Computed values

We ran GGA-PBEsol on ordered In₀.₂₅Ga₀.₇₅N (P3m1) (uniaxial strain ∥ [0001]: -3%, transverse dimensions constant) and found that its hole mass (harmonic mean over directions) is 0.457 m_e, its energy relative to the unstrained cell is 13.39 meV/atom and its uniaxial stress, positive in tension is -10.91 GPa.
We ran r2SCAN+rVV10 on PbHgSe₂ (Cm) and found that its hole mass (harmonic mean over directions) is 0.488 m_e.